First-principles data

| Compound | Space group | Case | Method | Remark | Result |
|---|---|---|---|---|---|
| rhombohedral Y<sub>3</sub>ScO<sub>6</sub> | R-3 | +4.5% strain along the [0001] axis, no transverse cell relaxation | MACE-MPA-0 (machine-learned potential) | - | energy difference ΔE with respect to the unstrained lattice 16.78 meV/atom; longitudinal stress in uniaxial tension (+) or compression (−) 8.114 GPa |
| monoclinic C<sub>4</sub>H<sub>6</sub>Se | C2/c | - | LDA | - | calculated E<sub>g</sub> (direct) 1.427 eV |
| Ca3Au2Zn2Sb4 | P-3m1 | - | PET-MAD-S 1.6 (machine-learned potential) | - | Voigt–Reuss–Hill shear modulus 22.77 GPa; Young's modulus (Voigt–Reuss–Hill average) 59.36 GPa; elastic tensor component C<sub>11</sub> 106.4 GPa; elastic tensor component C<sub>12</sub> 50.38 GPa; elastic tensor component C<sub>13</sub> 24.97 GPa; elastic tensor component C<sub>33</sub> 64.67 GPa |
| tetragonal CsNaOsO<sub>4</sub> | I-4 | - | BLYP | - | min. optical phonon freq. at Γ (imag. as negative) 66.29 1/cm |
| C6H16Al2Cl4N2 | P-1 | at 1 GPa | PET-OMAD-S+D3(BJ) (machine-learned potential) | without LO-TO splitting | ω<sub>max</sub>(Γ) 3057 1/cm |
| trigonal CuLi<sub>2</sub>IrH<sub>6</sub> | P-3m1 | at the lattice parameters of NaLi<sub>2</sub>IrH<sub>6</sub> | r²SCAN | - | calculated E<sub>g</sub> (direct) 2.360 eV |
| orthorhombic Ce<sub>2</sub>O<sub>2</sub>Cl<sub>5</sub> | Cmmm | - | MS0 | - | calculated band gap 0.0 eV |
| IrCoPb2 | P4/mmm | - | r²SCAN | - | DOS within ~0.2 eV of E<sub>F</sub> 0.564 states/eV per atom; average v<sub>F</sub> 4.599 10⁵ m/s; spin polarization around the Fermi energy -21.73 %; largest on-site spin moment 1.716 Bohr magnetons |
| cubic Mg<sub>6</sub>GeO<sub>8</sub> | Fm-3m | (001)-plane biaxial strain: +0.8% | r²SCAN+rVV10 | - | m<sub>e</sub>* 0.37 m0 |
| Ba3PbW2O6F8 | P1 | on the lattice of Ba3CaW2O6F8 | LDA | - | calculated E<sub>g</sub> (direct) 3.433 eV |
| La4Tl2O | I4/mmm | - | HSE06 | - | atomic volume 30 Å^3/atom |
| La4IrSeS2 | P2/m | - | PBEsol | - | formation energy -1.7 eV atom⁻¹ |
| orthorhombic NbV<sub>2</sub>Si<sub>6</sub> | C222 | at the lattice parameters of NbV<sub>2</sub>Ge<sub>6</sub> | optB88-vdW | - | DOS within ~0.2 eV of E<sub>F</sub> 0.533 states/eV per atom |
| tetragonal HfNb<sub>3</sub>N<sub>2</sub> | P4mm | at the lattice parameters of HfW<sub>3</sub>N<sub>2</sub> | PET-OMat-S (machine-learned potential) | - | K<sub>0</sub> 305 GPa |
| CoAgSn2 | P-3m1 | on the lattice of CoCuSn2 | PBEsol | - | DOS within ~0.2 eV of E<sub>F</sub> 0.543 states/eV per atom; average v<sub>F</sub> 6.383 10⁵ m/s |
| AlAsO4 | Cmcm | - | PBEsol | - | m<sub>e</sub>* 0.39 m0 |